Calculated properties

formula, space group, system, theory, remark, result
La2SbTe3, "P4/nmm, tetragonal", -, SG4, doubtful, density of states within about 0.4 eV of the Fermi level 0.265 states/eV per atom
ZrZn3, "Pm-3m, cubic", "Sc atom occupying a Zr lattice site, on 1 of 8 sublattice sites", optB88-vdW, doubtful: it includes the strain energy of another functional's geometry, substitution energy -0.04 eV